DFT results

Task: estimate the B3LYP-D4/C-PCM result for the oxidation of the Ge–H bond in the SiGe cluster model Ge(SiH$_{3}$)$_{2}$(OH)–H by H$_{2}$O$_{2}$ in aqueous solution (3 further explicit waters, etchant at 1 mol/L, multistep oxidation) (remark: this method missed its lab check; ωB97M-V's barriers for Ge and SiGe are far above those from measured etch rates).
Answer: Gibbs energy rise at 25 °C (between the two points that set ωB97M-V's barrier) 139.3 kJ/mol

Q: What does B3LYP-D4/C-PCM give for rupture of the silicon–carbon bond of the low-k organosilicate model compound Si(OH)$_{3}$-CH$_{3}$ by HF in an aqueous medium (2 further explicit waters, etchant at 1 mol/L, associative path) (remark: this method missed its lab check)?
A: The Gibbs energy rise at 25 °C (between the two points that set ωB97M-V's barrier) is 191.7 kJ/mol.

Q: What does B3LYP-D4/C-PCM give for hydrolysis of the Si–O bond in the SiO$_{2}$ cluster model Si(OSiH$_{3}$)(OH)$_{2}$-OH by H2O in aqueous solution (3 further explicit waters, in pure water, associative path) (remark: this method missed its lab check)?
A: The Gibbs energy rise at 25 °C (between the two points that set ωB97M-V's barrier) is 89.5 kJ/mol.

Task: estimate the B3LYP-D4/C-PCM result for the aqueous cleavage of the Si-Ge bond of Si(GeH3)(OH)2-GeH3 (a cluster model of SiGe) by HF2⁻ (1 further explicit water, etchant at 1 mol/L, associative path) (remark: this method missed its lab check; with so few waters the barrier may be far off; ωB97M-V's barriers for Ge and SiGe are far above those from measured etch rates).
Answer: Gibbs energy rise at 25 °C (between the two points that set ωB97M-V's barrier) 56.2 kJ/mol

Task: estimate the B3LYP-D4/C-PCM result for Si–N bond cleavage in the silicon nitride cluster model Si(NHSiH$_{3}$)$_{2}$F-NHSiH$_{3}$ by HF with H$_{3}$PO$_{4}$ in aqueous solution (3 further explicit waters, etchant at 1 mol/L, its parts already together, associative path) (remark: this method missed its lab check; another of the molecules may react from a side branch more easily; rough, as its top isn't a saddle; ωB97M-V's Si-N barriers are far below those from measured etch rates).
Answer: Gibbs energy rise at 25 °C (between the two points that set ωB97M-V's barrier) 37.3 kJ/mol

Task: estimate the B3LYP-D4/C-PCM result for the aqueous oxidation of the Si-Si bond of SiH3-SiH3 (a cluster model of silicon) by H2O2 (4 further explicit waters, etchant at 1 mol/L, multistep oxidation) (remark: this method missed its lab check).
Answer: Gibbs energy rise at 25 °C (between the two points that set ωB97M-V's barrier) 119.8 kJ/mol

Task: estimate the B3LYP-D4/C-PCM result for HO$_{2}$⁻-mediated Ge–Ge bond oxidation of the Ge model cluster GeH$_{2}$(GeH$_{3}$)–GeH$_{3}$ in water (4 further explicit waters, etchant at 1 mol/L, one-step oxidation) (remark: this method missed its lab check; ωB97M-V's barriers for Ge and SiGe are far above those from measured etch rates).
Answer: Gibbs energy rise at 25 °C (between the two points that set ωB97M-V's barrier) 116.5 kJ/mol

Q: What does B3LYP-D4/C-PCM give for the aqueous cleavage of the Si-Br bond of Si(SiH3)3-Br (a cluster model of silicon after a halogen's etch) by OH⁻ (6 further explicit waters, etchant at 1 mol/L, direct path with no adduct) (remark: this method missed its lab check; rough, as its top isn't a saddle)?
A: The Gibbs energy rise at 25 °C (between the two points that set ωB97M-V's barrier) is 35.5 kJ/mol.

Q: What does B3LYP-D4/C-PCM give for the reaction in water in which HF, acting with H$_{3}$PO$_{4}$, cleaves the Si–O bond of a Si(OSiH$_{3}$)$_{3}$-OSiH$_{3}$ cluster used to model SiO$_{2}$ (3 further explicit waters, etchant at 1 mol/L, its parts already together, associative path) (remark: this method missed its lab check)?
A: The Gibbs energy rise at 25 °C (between the two points that set ωB97M-V's barrier) is 76.8 kJ/mol.

Task: estimate the B3LYP-D4/C-PCM result for HF$_{2}$⁻-mediated Si–O bond scission in aqueous Si(CH$_{2}$CH$_{2}$CF$_{3}$)(CH$_{3}$)$_{2}$-OSiH$_{3}$ (a molecular model of a silylated oxide or low-dielectric-constant film) (3 further explicit waters, etchant at 1 mol/L, associative path) (remark: this method missed its lab check).
Answer: Gibbs energy rise at 25 °C (between the two points that set ωB97M-V's barrier) 99.8 kJ/mol

Q: What does B3LYP-D4/C-PCM give for the aqueous cleavage of the Sn-O bond of Sn(OH)3-OSn(OH)3 (a cluster model of SnO2) by NH2OH (by its O) (3 further explicit waters, etchant at 1 mol/L, a path on which the metal first binds the new group) (remark: this method missed its lab check; the metal has fewer neighbors than in many solids, so may react far more easily than its film; the metal may hold too few waters; ωB97M-V's barriers on metals are below measured ones; forms with a further bridge, which can be much lower, were left out)?
A: The Gibbs energy rise at 25 °C (between the two points that set ωB97M-V's barrier) is 36.2 kJ/mol.

Task: estimate the B3LYP-D4/C-PCM result for hydrolysis of the W–O bond in the WO$_{3}$ cluster model WO$_{2}$(OH)-OWO$_{2}$OH by H2O in aqueous solution (6 further explicit waters, in pure water, hydrolysis) (remark: this method missed its lab check; the metal has fewer neighbors than in many solids, so may react far more easily than its film; the metal may hold too few waters; ωB97M-V's barriers on metals are below measured ones; forms with a further bridge, which can be much lower, were left out).
Answer: Gibbs energy rise at 25 °C (between the two points that set ωB97M-V's barrier) 48.2 kJ/mol

Task: estimate the B3LYP-D4/C-PCM result for the aqueous reaction in which H$_{2}$SO$_{5}$ oxidizes the silicon–silicon bond of SiF$_{2}$-Si on an edge of the hydrogen-capped ten-silicon cage representing the silicon (100) face (3 further explicit waters, etchant at 1 mol/L, its parts already together, multistep oxidation) (remark: this method missed its lab check).
Answer: Gibbs energy rise at 25 °C (between the two points that set ωB97M-V's barrier) 74.3 kJ/mol

Task: estimate the B3LYP-D4/C-PCM result for H$_{3}$PO$_{4}$-mediated hydrolytic scission of the Si–O bond in aqueous Si(OH)$_{3}$-OTi(OH)$_{3}$ (a molecular model of titanium silicate) (3 further explicit waters, etchant at 1 mol/L, associative path) (remark: this method missed its lab check; the metal has fewer neighbors than in many solids, so may react far more easily than its film; the metal may hold too few waters; forms with a further bridge, which can be much lower, were left out).
Answer: Gibbs energy rise at 25 °C (between the two points that set ωB97M-V's barrier) 87.8 kJ/mol

Task: estimate the B3LYP-D4/C-PCM result for Si–O bond cleavage in SiF$_{3}$-OSi(OH)$_{3}$ (a cluster model of SiO$_{2}$) by OH⁻ in aqueous solution (6 further explicit waters, etchant at 1 mol/L, associative path) (remark: this method missed its lab check).
Answer: Gibbs energy rise at 25 °C (between the two points that set ωB97M-V's barrier) 61.5 kJ/mol

Q: What does B3LYP-D4/C-PCM give for the aqueous cleavage of the Si-Si bond of SiF3-SiF3 (a cluster model of silicon) by F⁻ (3 further explicit waters, etchant at 1 mol/L, associative path) (remark: this method missed its lab check)?
A: The Gibbs energy rise at 25 °C (between the two points that set ωB97M-V's barrier) is 46.5 kJ/mol.